DFT results

DFT-HSE06 run on monoclinic ZrO2 (space group P21/c), La on Zr's site, charge 0, spin 1/2, about C1 symmetry, nucleus: Zr with 7 O at 2.04 to 2.26 Å, 3.18 Å from the atom with the most spin (remark: a lower, rearranged state exists) finished: quadrupole coupling eQVzz/h of ⁹¹Zr = -21.8 MHz, field-gradient asymmetry η = 0.59, net spin on the atom (in its Voronoi cell) = -0.004 electrons, net s spin on the atom (in its PAW sphere) = -0.001 electrons, net d spin on the atom (in its PAW sphere) = -0.003 electrons